Computed values

Zr-Mn-Ir compound ZrMnIr (space group #74); r²SCAN; net spin moment: 0.00 μB/atom
Mg3In2S6 (space group C2); DD-r2SCANH with spin-orbit coupling; calculated energy gap: 2.46 eV
Al1 Fe1 Mg2 O24 P6 Ti2 (space group #146); r2SCAN+U; E_form: -2.78 eV atom⁻¹
Ru-Ir compound RuIr₅ (space group #65), (131) surface; r²SCAN; surface energy σ: 2.61 J/m²
TlUF6 (space group Fm-3m); HSE; calculated energy gap: 4.35 eV
pentacopper silicide (Cu₅Si) (space group #155); r²SCAN; volume per atom: 11.5 Å³/atom
ordered Ga₀.₂₅Al₀.₇₅As (space group #215); HSE; net spin moment: 0.00 μB/atom
AgInSnSe₄ (silver indium tin selenide) (space group #82); HSE; calculated energy gap: 1.57 eV; vs measured: AgInSnSe4 (tetragonal): band gap 0.94 eV
In4 P4 S1 Zn1 (space group #160), point defect Gaᵢ; r2SCAN, against HSE06's band edges; deepest defect transition level, from the nearer of the VBM and CBM: 0.27 eV
YNb2O6 (space group C2/m); r²SCAN; net spin moment: 0.00 μB/atom
Zn₃Ti₂O₇ (zinc titanium oxide) (space group #36); r²SCAN; theoretical density: 5.49 g/cm3; energy relative to competing phases: 68 meV per atom; atomization energy per atom: 5.23 eV atom⁻¹
Ca2BiO2(PO4) (space group Cmc21); HSE; calculated lowest direct bandgap: 4.75 eV